First-principles data

When a surface Si atom (bonded to Si and 2 Ge, and to O of the adsorbate; level with the adsorbate-free surface's top heavy atom) beside reacted MeCHO (turned into C2H5O (with H from the slab, on Si)) on Si0.5Ge0.5(100)-(2×1), with one H on each dimer atom (coverage 0.82 per nm²) is calculated with r2SCAN+rVV10 (remark: one random arrangement of the alloy; other products may be lower), the silicon–silicon bond length is 2.37 Å, the Si-Ge bond length (min) is 2.41 Å, the longest Si–Ge bond length is 2.44 Å and the bond length between surface Si and adsorbate O is 1.65 Å. When a surface Si atom (bonded to Si and 3 Ti, and to N of the adsorbate; level with the adsorbate-free surface's top heavy atom; one of 2 alike) beside intact adsorbed NO on bare, unpassivated (001) surface of the C54 polymorph of TiSi2 (surface coverage 0.64 nm⁻²) is calculated with r2SCAN+rVV10 (remark: the thin slab distorts; the surface is metastable, as it has a lower form; at best metastable, as a reacted form is lower), the silicon–silicon bond length is 2.56 Å, the Si-Ti bond length (min) is 2.60 Å, the longest Si–Ti bond length is 2.83 Å and the bond length between surface Si and adsorbate N is 1.88 Å. We ran r2SCAN+rVV10 on a Si atom (in Cl3Si2; bonded to Si, and to 3 O of the surface) of the adsorbed product of the step O-H* + (O)2Si(SiCl3)Cl* → (O)3Si(SiCl3)* + HCl (earlier: Si2Cl6 binds at O-H and loses Cl as HCl, then the grafted group loses Cl as HCl to another O-H; SiCl3 = trichlorosilyl) on a-SiO2 (4.1 OH/nm²) (surface coverage 0.69 nm⁻²) (remark: one small patch, and a learned potential made the glass; the surface is metastable, as it has a lower form; the product may have lower forms) and found that its silicon–silicon bond length is 2.32 Å, its min. Si-O bond length (to surface) is 1.65 Å, its d_max(Si–O) to the surface is 1.70 Å and its z − z(top heavy atom of the adsorbate-free surface) is -0.1 Å. When Bi on Si's site next to interstitial Si in diamond cubic Si (space group Fd-3m) (charge -1, Cs symmetry) is calculated with RPBE at r2SCAN's lattice (remark: further local modes may be missing), the minimum Si–Si distance at the defect (64-site cell, 1 k-point) is 2.266 Å. We ran r2SCAN+rVV10 on a Si atom (bonded to 4 Si) of gaseous neopentasilane (Si5H12) (isolated molecule) and found that its silicon–silicon bond length is 2.34 Å.